YScW10 (space group C2/m, No. 12)
functional: WC
remark: doubtful: it includes the strain energy of another functional's geometry
energy relative to the composition-weighted average of ScW5 and YW5 in their Cmmm forms: 3.966 meV/atom